Calculated properties

At the DFT (PBEsol) level, copper substituting for silicon at the Σ5 (310)[001] symmetric tilt grain boundary in fluorite CoSi2 (one solute atom per 0.89 nm²) (remark: not checked against measurements) shows a segregation energy from a substitutional site in bulk CoSi2 (negative if bound) (most stable site) of -1.15 eV.